Q: What does PET-OMat-S+D3(BJ) (machine-learned potential) give for AlGaS2Se in Cm, #8?
A: The E_form is -0.86 eV atom⁻¹.

Q: What does LDA give for Al3Ru in P4_2/mnm, #136 (remark: doubtful: it includes the strain energy of another functional's geometry)?
A: The E_form is -0.46 eV atom⁻¹.

Q: What does MS-PBEl give for Ga3P2Sb in Cm, #8 (remark: doubtful: it includes the strain energy of another functional's geometry)?
A: The E_form is -0.24 eV atom⁻¹.

Q: What does r²SCAN give for ZrHfCSb in P-3m1, #164?
A: The E_form is -0.90 eV atom⁻¹.